DFT results

[r2SCAN] Sr2Au3Bi (Fmmm), neutral Bi vacancy, 36-atom cell, from the pure elements: ΔEf = 1.86 eV